DFT results

When Sb substituting for Ti in Rb2TiBr6 in Fm-3m (1 in 4) is calculated with N12 (remark: doubtful: it includes the strain energy of another functional's geometry), the energy of substitution is 3.2 eV.
When Zr6RuS in P-1 is calculated with DFT-PBEsol, the heat of formation is -0.5 eV atom⁻¹.
We ran DFT-HSE06 on Sc at the Cr position (ScCr) in AlB2-type chromium diboride (1 in every 8 substituted) and found that its average DOS within approximately ±0.4 eV of the Fermi level is 0.174 states/eV per atom, its spin polarization near the Fermi level is 12.54 %, its total magnetic moment per cell is 15.76 μ_B and its maximum local spin moment is 2.466 μ_B.
When Cs2Cu2Cd2Se3S in No. 8 is calculated with DFT-r2SCAN, the average distance between each Se atom and its closest neighbour is 2.263 Å and the average distance between each S atom and its closest neighbour is 2.139 Å.
We ran HISS on the (11-20) face of hexagonal perovskite cesium vanadium trichloride (thickness t = 10.8 Å) (remark: not the ground state) and found that its magnetization M is 0.6 Bohr magnetons per atom.
When BaCuSn in No. 194 is calculated with DFT-r2SCAN, the average DOS within approximately ±0.4 eV of the Fermi level is 0.672 states/eV per atom.
We ran PET-OMat-S (machine-learned potential) on NbRuNiAl in I-4m2 and found that its volume per atom is 14 Å³ per atom.
We ran DFT (LDA) on the (010) surface of Pb2SeTe in C2/m (4.4 Å film) and found that its valence band maximum below the vacuum level is 5.0 eV.
When the (101) face of NiAuIn4 in No. 123 (thickness t = 11.0 Å) is calculated with DFT-r2SCAN, the γ_surf is 0.9 J m-2.
We ran DFT-r2SCAN on Mn2VS4 in C2/m and found that its smallest interatomic separation is 2.399 Å.
When Fe3CoNi12 in No. 123 is calculated with DFT-r2SCAN, the heat of formation is -0.1 eV atom⁻¹.
When Sr3CaGe2O8 in No. 38 is calculated with DFT-r2SCAN, the heat of formation is -2.7 eV atom⁻¹.
We ran MEAM (force field) on the (110) surface of V5Pd in C2/m (11.4 Å film) and found that its γ_surf is 2.5 J m-2.
When the (10-11) face of face-centered cubic gold (thickness t = 12.1 Å) is calculated with DFT-r2SCAN, the γ_surf is 0.9 J m-2. As measured, Au (fcc, Fm-3m) has a mean surface energy of 1.4 J/m² (solid surface tension).
We ran DFT-r2SCAN on Y2Cu7Al in P-4m2 and found that its average DOS within approximately ±0.4 eV of the Fermi level is 0.493 states/eV per atom.
When a (11-20)-cut slab of PtAg3 (film thickness ~8 Å, {110}-oriented with respect to the parent cubic axes) is calculated with MS1, the workfunction is 4.3 eV.
We ran HSE03 on O substituting for S (6-fold site) in V3S4 in P63/m (1 in 16) and found that its average DOS within approximately ±0.4 eV of the Fermi level is 0.335 states/eV per atom.
We ran DFT-PBEsol on Sr at the La position (SrLa) in Na2LaBiTe4 in No. 10 (1 in every 4 substituted) and found that its energy of substitution is 1.3 eV.
We ran DFT-HSE06 on Cr2AgS4 in No. 141 and found that its average DOS within approximately ±0.4 eV of the Fermi level is 0.259 states/eV per atom, its spin polarization near the Fermi level is 50.73 % and its maximum local spin moment is 2.915 μ_B.
When cadmium cyanamide in No. 166 is calculated with HSEsol, the computed maximum bandgap in the neighbourhood of the Fermi energy is 3.539 eV and the computed occupied-unoccupied gap is 3.539 eV.
We ran DFT-PBEsol on CuTeSe in P213 and found that its average DOS within approximately ±0.4 eV of the Fermi level is 0.612 states/eV per atom.
We ran DFT-HSE06 on As substituting for N (next to 2 Ga and 4 Sc) in Sc2InGaN4 in Pmmm (1 in 16) (remark: doubtful: it includes the strain energy of another functional's geometry) and found that its energy of substitution is 4.5 eV.
When ordered Cs0.5Rb0.5Hg in No. 2 is calculated with DFT (LDA) (remark: doubtful: it includes the strain energy of another functional's geometry), the heat of formation is -0.2 eV atom⁻¹.
We ran DFT-r2SCAN on the (110) face of TiW4 in No. 87 (thickness t = 19.9 Å) and found that its average DOS within approximately ±0.2 eV of the Fermi level is 0.712 states/eV per atom.
We ran DFT-PBEsol on the (100) face of In2Al3P2As3 in No. 44 (thickness t = 4.1 Å) and found that its γ_surf is 0.6 J m-2.
We ran DFT-HSE06 on the (11-20) face of HgZn2S2Se in No. 156 (thickness t = 9.9 Å) and found that its valence band maximum below the vacuum level is 6.3 eV.
We ran DFT-PBEsol on the (11-20) face of Hf3NbAl2C2 in No. 156 (thickness t = 6.4 Å) and found that its γ_surf is 2.5 J m-2.
When the (10-11) face of potassium trifluorostannate(II) in No. 148 (thickness t = 16.0 Å) is calculated with DFT (LDA) (remark: doubtful: it includes the strain energy of another functional's geometry), the γ_surf is 0.5 J m-2.
When the (110) face of ScV4Ru5 in No. 123 (thickness t = 8.5 Å) is calculated with DFT-PBEsol, the workfunction is 4.6 eV.
We ran DFT-PBEsol on NaLiInGaS4 in No. 82 and found that its ε(0) is 8.
We ran DFT-r2SCAN on Sr4ZnIn in No. 123 and found that its average DOS within approximately ±0.2 eV of the Fermi level is 0.766 states/eV per atom.
When a neutral F vacancy (site 1 of 3) in Rb4KF5 in Immm (30-atom cell) is calculated with DD-RSH-CAM (remark: doubtful: a hybrid seldom loses a moment, so this one has probably kept a false state from its start), the computed maximum bandgap in the neighbourhood of the Fermi energy is 8.719 eV, the computed occupied-unoccupied gap is 0.000 eV, the total magnetic moment per cell is 0.000 μ_B and the maximum local spin moment is 0.000 μ_B.